1. Sn2Ti (No. 70): r2SCAN mean interband ε2 from 800 to 2500 nm 41
2. Nb3CS3 (No. 11): r2SCAN mean interband ε2 from 800 to 2500 nm 17
3. AgCuSrGe2 (No. 119): r2SCAN mean interband ε2 from 800 to 2500 nm 13
4. Zr2Pd3Cu (P4mm): r2SCAN mean interband ε2 from 800 to 2500 nm 22
5. Mn6FePt (P4/mmm): r2SCAN mean interband ε2 from 800 to 2500 nm 27
6. Al2Zn15Zr2 (No. 166): r2SCAN mean interband ε2 from 800 to 2500 nm 37
7. InZr4GeN2 (No. 187): r2SCAN mean interband ε2 from 800 to 2500 nm 37
8. RhIr2Pt2 (C2/m): r2SCAN mean interband ε2 from 800 to 2500 nm 95
9. AlB2-type HfB2 (P6/mmm): r2SCAN mean interband ε2 from 800 to 2500 nm 23
10. Au6Pd5Ca (No. 65): r2SCAN mean interband ε2 from 800 to 2500 nm 28
11. ZrScSi (No. 129): r2SCAN mean interband ε2 from 800 to 2500 nm 28
12. Ir3NiZr2Si4 (No. 115): r2SCAN mean interband ε2 from 800 to 2500 nm 33
13. GaPtHf (No. 190): r2SCAN mean interband ε2 from 800 to 2500 nm 20
14. CrVB (No. 62): r2SCAN mean interband ε2 from 800 to 2500 nm 44
15. Pb2MgLi6 (No. 164): r2SCAN mean interband ε2 from 800 to 2500 nm 19
16. Al2AuPd4Y (No. 139): r2SCAN mean interband ε2 from 800 to 2500 nm 31